Computed values

Crystal  Case  Method  Remark  C_Q(¹⁷O) [MHz]
amorphous InGaZnO4 with a low mass density of 4.75 g cm⁻³  O atom (bonded to 2 In and 2 Zn at 1.97 to 2.23 Å), defect-free, melt-quenched sample 2  r²SCAN with semicore states  such values missed their lab check; a learned potential made the glass  4.31